a-InGaZnO4 (cooling rate 270 K/ps), O atom (bonded to 1 In, 1 Ga and 1 Zn at 1.83 to 2.04 Å), defect-free, quenched sample 5
functional: LAK on r²SCAN geometries
remark: such values missed their lab check; a learned potential made the glass
¹⁷O NMR quadrupolar coupling parameter C_Q: 4.32 MHz